At the DFT (r2SCAN) level, MgZnO2 (Pmc21) with Zr on 3.12% of the Mg sites (6.6×10²⁰ cm⁻³) (ordered alloy, periodic array of neutral dopants, at the undoped r2SCAN lattice, no spin-orbit coupling) (remark: not checked against measurements) shows a mean energy of the lowest Zr d level in the conduction band (above the valence band edge) of 4.68 eV, a bottom of the lowest Zr d level in the conduction band (above the valence band edge) of 4.62 eV, a top of the lowest Zr d level in the conduction band (above the valence band edge) of 4.74 eV, a filling of the lowest Zr d level in the conduction band of 0.0 % and a share on Zr of the lowest Zr d level in the conduction band of 66 %.